Computed values

Formula; Space group; System; Method; Mean transverse normal strain [%]
CoIr₂Si₆; P3̄m1, #164; +1% uniaxial deformation along [11̄00]; PBE; -0.362
W₂S₃Te; P3m1, #156; +1% uniaxial deformation along [11̄00]; rev-vdW-DF2; -0.183
InGa5P5As; P3m1; -1% uniaxial strain along [0001]; PBE; 0.190
HfZrS₄; P3̄m1, #164; -1.6% uniaxial deformation along [11̄00]; PBE+D3(BJ); 0.281